First-principles data

gallium mononitride (GaN) (P63mc, hexagonal), S replacing N at an edge-type threading dislocation with an a-type Burgers vector, Burgers vector 1/3⟨11-20⟩, line along [0001], glide plane (1-100), core structure: 5/7 ring, one defect per 10.4 Å of line by DFT (r2SCAN) (remark: this method missed its lab check in Si) => segregation energy to the dislocation with EF at VBM + 1.14 eV, sign chosen so that positive means attraction 1.67 eV, segregation energy to the dislocation with EF at VBM + 1.99 eV, sign chosen so that positive means attraction 1.67 eV